Calculated properties

Crystal; Space group; Theory; Average plasma frequency parallel to the layers calculated with r2SCAN [eV]
Zr2PCl2; No. 164; r2SCAN; 5.36